tetragonal MnIrPtGa intermetallic [I-4m2] by r2SCAN+rVV10 => near-Fermi-level density of states (DOS, window half-width ≈ 0.4 eV) 0.238 states/eV per atom, largest on-site spin moment 3.936 Bohr magnetons